First-principles data

## isolated Ga atom on unsupported graphene with a divacancy whose rim has 4 C sites occupied by N, in its adsorbed configuration
r²SCAN+rVV10 results
Ga Bader charge: 1.72 e
Hirshfeld spin moment of Ga: 0.00 μB
net magnetic moment (spin): 0 μB
nearest-neighbor Ga–N distance: 1.91 angstrom

## one Ga atom on substrate-free monolayer 1H-MoS2 with a Mo-centred vacancy including three of its first-shell S atoms (cut from the top face), adsorption site on approach from below
r²SCAN+rVV10 results
Ga Bader charge: 0.51 e
Hirshfeld spin moment of Ga: 0.08 μB
net magnetic moment (spin): 1 μB
nearest-neighbor Ga–S distance: 2.64 angstrom
nearest-neighbor Ga–Mo distance: 3.36 angstrom

## wurtzite gallium(III) nitride, Ir in an interstitial position, charge +1, atom: Ga with 3 N at 1.88 to 2.12 Å and 1 Ir at 2.29 Å, 2.3 Å from the defect
r2SCAN results
ground-state Bader charge of Ga: 1.43 e
Δq_Bader(Ga) relative to the pristine bulk: -0.18 e

## zincblende gallium(III) arsenide (space group F-43m), Ru in an interstitial position, charge state +2
r2SCAN results
average Bader charge of 4 Ga atoms 2.6 Å from the defect center: 0.67 e
average Bader charge of 6 As atoms 2.8 Å from the defect center: -0.66 e
average Bader charge of 5 Ga atoms 4.7 Å from the defect center: 0.67 e

## InGaZnO4 (space group P2/m), Li on Zn's site next to Si on Ga's site, Ga and Zn ordered in rows, charge 0
r2SCAN results
average Bader charge of 2 Ga atoms 4.3 Å from the defect center: 1.93 e
net Bader charge of one zinc atom located 4.4 Å from the centre of the defect: 1.34 e

## 2H-aluminum nitride, Ga at the Al position complexed with O at the N position, charge +1, atom: Ga with 3 N at 1.90 to 1.91 Å and 1 O at 2.09 Å, part of the defect
r2SCAN results
ground-state Bader charge of Ga: 1.62 e

## β-gallia (space group C2/m), C at the O position complexed with a native Ga interstitial, charge +3, on the Ga site with 4 O at 1.84 to 1.87 Å and the O site with 3 Ga at 1.84 to 1.94 Å, atom: Ga with 3 O at 1.80 to 2.00 Å and 1 C at 1.91 Å, part of the defect
r2SCAN results
ground-state Bader charge of Ga: 1.63 e

## one Ga atom on free-standing monolayer 1H-WSe2 with one W vacancy, where it lands from above
r²SCAN+rVV10 results
Ga Bader charge: 1.10 e
Hirshfeld spin moment of Ga: 0.08 μB
net magnetic moment (spin): 3 μB
nearest-neighbor Ga–Se distance: 2.58 angstrom

## Ga interstitial in a-SiBCN with 8% H, charge state 0, ground-state site in each structural model, averaged over models
r2SCAN results
remark: the glass is a bond-switching model; the guest binds to a flaw of the glass in some cells
Ga Bader charge: 1.03 e
net magnetic moment (spin): 1 μB

## Ir (space group Fm-3m), Ga on Ir's site at the top of the slip by 1/6[11-2] on (111)
r2SCAN results
net atomic charge of Ga from Bader analysis, site nearest the fault plane: 0.89 e
d_NN(Ga), site closest to fault plane: 2.664 angstrom
Bader charge of Ga far from the fault: 0.93 e
d_NN(Ga) far from the fault: 2.715 angstrom
ΔV_rel at a site remote from the fault plane: -0.1 Å³

## one Ga atom on a free-standing octahedral (1T) PtS2 monolayer missing one S atom from the upper face and a nearest S atom from the lower face, in its adsorbed configuration
r²SCAN+rVV10 results
Ga Bader charge: 0.53 e
Hirshfeld spin moment of Ga: 0.02 μB
net magnetic moment (spin): 1 μB
nearest-neighbor Ga–Pt distance: 2.72 angstrom

## InAs (space group F-43m), Ga on In's site at the antiphase boundary on (110), after sliding sideways from the ideal structure, charge 0
r2SCAN results
net atomic charge of Ga from Bader analysis, site nearest the fault plane: 0.51 e
d_NN(Ga), site closest to fault plane: 2.49 angstrom
Bader charge of Ga far from the fault: 0.77 e
d_NN(Ga) far from the fault: 2.497 angstrom
ΔV_rel at a site remote from the fault plane: -12.7 Å³

## non-crystalline SiO2 carrying 4.1 OH per nm² of surface, Ga atom (in a molecule with no bond to the surface; bonded to 3 C) of intact adsorbed GaEt3, at a coverage of 0.69/nm²
r²SCAN on r²SCAN+rVV10 geometries results
remark: one small patch, and a learned potential made the glass; the surface is metastable, as it has a lower form
ground-state Bader charge of Ga: 1.27 e
Ga Bader charge (core-hole state, incl. hole charge): 1.52 e
increase in the adsorbate's Bader electron population with the core hole (an overestimate of the charge transfer): 0.09

## zinc telluride (space group F-43m), Ga_Zn at the (111) intrinsic stacking fault, charge state +1
r2SCAN results
net atomic charge of Ga from Bader analysis, site nearest the fault plane: 0.74 e
d_NN(Ga), site closest to fault plane: 2.654 angstrom
Bader charge of Ga far from the fault: 0.73 e
d_NN(Ga) far from the fault: 2.652 angstrom

## O-terminated TiN(111) (1 ML of O on the sites of the next N layer, with H on one third of the O atoms), Ga atom (bonded to 3 C, and to O of the surface) of intact adsorbed GaEt3, at a coverage of 1.08/nm²
r²SCAN on r²SCAN+rVV10 geometries results
remark: an idealized termination
ground-state Bader charge of Ga: 1.32 e

## gaseous methylgallium (GaMe), Ga atom (bonded to C), isolated-molecule calculation
r²SCAN on r²SCAN+rVV10 geometries results
ground-state Bader charge of Ga: 0.50 e
Ga Bader charge (core-hole state, incl. hole charge): 1.22 e

## CuAu-I ordered InGaAs2 (space group P-4m2), In on As's site, In and Ga in alternate (001) planes (the real alloy is mostly random), charge 0, atom: Ga with 3 As at 2.46 to 2.48 Å and 1 In at 2.53 Å, 2.5 Å from the defect
r2SCAN results
ground-state Bader charge of Ga: 0.45 e
Δq_Bader(Ga) relative to the pristine bulk: -0.23 e

## single Ga adatom on a free-standing pristine 1H-WS2 monolayer, in its adsorbed configuration
r²SCAN+rVV10 results
Ga Bader charge: 0.68 e
nearest-neighbor Ga–S distance: 2.66 angstrom
nearest-neighbor Ga–W distance: 3.44 angstrom

## one Ga interstitial in phosphorus-doped silica glass with one P per eight Si, charge state +2, ground-state site in each structural model, averaged over models
r2SCAN results
remark: the glass is a bond-switching model
Ga Bader charge: 1.47 e
net magnetic moment (spin): 1 μB

## bare α-Al2O3(0001), Ga atom (in CH3Ga; bonded to C, and to 3 O of the surface) of reacted GaMe3 (split into CH3Ga (on O) and 2 × CH3 (on Al)), coverage 0.73 per nm²
r²SCAN on r²SCAN+rVV10 geometries results
remark: other products may be lower
ground-state Bader charge of Ga: 1.62 e
Ga Bader charge (core-hole state, incl. hole charge): 1.95 e
increase in the adsorbate's Bader electron population with the core hole (an overestimate of the charge transfer): 0.33

## silicon (space group P6_3/mmc), substitutional gallium atom occupying the silicon site at the (0001) stacking fault of type I3 (T2), charge state -1
r²SCAN (VASP) results
net atomic charge of Ga from Bader analysis, site nearest the fault plane: 0.1 e
minimum Ga–Si separation for the site nearest the fault plane: 2.370 angstrom
off-site shift Δr(Ga) at the site closest to the fault: 0.01 angstrom
Bader charge of Ga far from the fault: 0.1 e
d_min(Ga–Si) far from the fault: 2.374 angstrom
off-center displacement of Ga far from the fault: 0.00 angstrom

## an extra Ga atom in hydrogenated amorphous silicon carbonitride (SiCN:H) with 39% H, charge +2, mean over cells' lowest sites
r2SCAN results
remark: the glass is a bond-switching model; charge or spin leaves the guest in some cells
Ga Bader charge: 0.94 e
net magnetic moment (spin): 1 μB

## interstitially incorporated Ga in amorphous InGaZnO4, charge state q = +3, arithmetic mean over cells
r2SCAN results
remark: a learned potential made the glass
QTAIM charge of Ga at the transition state of migration: 1.90 e
total magnetic moment at the transition state of migration: 0 μB
distance from Ga to its nearest atom at the transition state of migration: 1.81 angstrom
E_strain(TS) of the amorphous host, migration: 6.26 eV

## wurtzite ZnO (space group P63mc), Ga on Zn's site next to Sn on Zn's site, charge +1, atom: Ga with 4 O at 1.84 to 1.87 Å, part of the defect
r2SCAN results
ground-state Bader charge of Ga: 1.85 e